Calculated properties

HfZr2Si2 in P4/mbm, (100) surface, ending in half a plane of Hf over Si; r2SCAN meta-GGA; γ_surf 2.21 J/m²
rhombohedral perovskite lanthanum aluminate, (10-11) surface plane, terminated by half a plane of LaO, with O beneath; r2SCAN meta-GGA; γ_surf 1.79 J/m²
LaRh3Si2 in No. 74, (010) surface plane, terminated by half a plane of LaRh, with Si beneath; r2SCAN meta-GGA; γ_surf 1.96 J/m²
GdFe2Si2 in I4/mmm, (001) surface, ending in half a plane of Gd over Si; r2SCAN meta-GGA; γ_surf 2.02 J/m²
BiPd2O4 in No. 2, (001) surface plane, terminated by half a plane of Pd, with BiO beneath; r2SCAN meta-GGA; γ_surf 1.10 J/m²
C15 LaRh2, (111) surface plane, terminated by half a plane of Rh, with La beneath; r2SCAN meta-GGA; γ_surf 1.56 J/m²
MoCo2B4 in No. 71, (001) surface plane, Co-terminated, with B beneath; r2SCAN meta-GGA; γ_surf 2.53 J/m²
YTi4N6 in No. 63, (130) surface plane, terminated by half a plane of YN, with N beneath; r2SCAN meta-GGA; γ_surf 1.39 J/m²
CoSn in No. 191, (10-10) surface plane, terminated by half a plane of CoSn, with Sn beneath; r2SCAN meta-GGA; γ_surf 1.17 J/m²
orthorhombic FeGaO3 in Pna21, (010) surface, ending in O over half a plane of O and Fe; r²SCAN+U; γ_surf 1.43 J/m²
Sc3SbO7 in No. 20, (011) surface plane, terminated by 3 O, with O beneath; r2SCAN meta-GGA; γ_surf 0.89 J/m²
Ba2Gd(BO3)2Cl in P21/m, (100) surface, ending in O over Ba; r2SCAN meta-GGA; γ_surf 0.60 J/m²
ScCo2Si2 in I4/mmm, (001) surface, ending in half a plane of Sc over Si; r2SCAN meta-GGA; γ_surf 1.95 J/m²
Sr2PdZn3Ga4 in No. 115, (112) surface plane, ZnGa-terminated, with Sr2PdZnGa2 beneath; r2SCAN meta-GGA; γ_surf 0.83 J/m²
titanium monoboride (TiB) in No. 62, (101) surface plane, Ti-terminated, with Ti and B beneath; r2SCAN meta-GGA; γ_surf 3.22 J/m²
Ca2Pd2Ge in No. 43, (010) surface plane, terminated by half a plane of Ge, with Ca beneath; r2SCAN meta-GGA; γ_surf 1.10 J/m²
metavariscite AlPO4·2H2O, (001) surface plane, terminated by half a plane of H, with O, H, O, O, PH, AlO, O, H, O and OH beneath; r2SCAN meta-GGA; γ_surf 0.44 J/m²
Ba2CoAuN in No. 123, (110) surface plane, terminated by half a plane of Ba, with CoAuN beneath; r2SCAN meta-GGA; γ_surf 0.71 J/m²
terbium oxyhydroxide (TbO(OH)) in No. 11, (100) surface plane, H-terminated, with 2 O beneath; r2SCAN meta-GGA; γ_surf 0.72 J/m²
Au3Sn2Sb2 in No. 12, (20-1) surface plane, terminated by half a plane of Au, with AuSb beneath; r²SCAN+rVV10; γ_surf 0.70 J/m²
GaAlSb2 in No. 160, (11-20) surface plane, GaAlSb2-terminated, with GaAlSb2 beneath; r²SCAN+rVV10; γ_surf 0.73 J/m²
LaMg2 in No. 194, (0001) surface plane, terminated by half a plane of Mg, with La beneath; r2SCAN meta-GGA; γ_surf 0.95 J/m²
Y7ScO12 in No. 15, (21-1) surface plane, terminated by 3 O, with 2 O beneath; r2SCAN meta-GGA; γ_surf 1.05 J/m²
K2NaNiF6 in No. 139, (100) surface plane, terminated by 2 F, with K2NaNiF2 beneath; r²SCAN+U; γ_surf 0.55 J/m²
Ge5AsTe4 in No. 139, (101) surface plane, terminated by half a plane of Ge, with Te, Ge, Te, Ge and As beneath; r²SCAN+rVV10; γ_surf 0.38 J/m²
Ho2Ni2In in No. 65, (001) surface plane, terminated by half a plane of Ho, with Ni2In beneath; r2SCAN meta-GGA; γ_surf 1.58 J/m²
lanthanum oxyorthosilicate (La2SiO5) in No. 14, (10-2) surface plane, O-terminated, with O and O beneath; r2SCAN meta-GGA; γ_surf 0.55 J/m²
BaSrZnAs2 in No. 36, (100) surface plane, BaSrZnAs2-terminated, with BaSrZnAs2 beneath; r²SCAN+rVV10; γ_surf 0.97 J/m²
Tb2Mo3Si4 in P21/c, (010) surface, ending in TbMo over Si; r2SCAN meta-GGA; γ_surf 2.12 J/m²
Hf3TiN4 in No. 166, (0001) surface plane, terminated by half a plane of Hf, with N, Hf and N beneath; r2SCAN meta-GGA; γ_surf 2.86 J/m²
L21 Ni2FeGa, (100) surface plane, terminated by half a plane of FeGa, with 2 Ni beneath; r2SCAN meta-GGA; γ_surf 2.28 J/m²
YHg2 in P6/mmm, (10-10) surface, ending in Hg over Y; r2SCAN meta-GGA; γ_surf 1.14 J/m²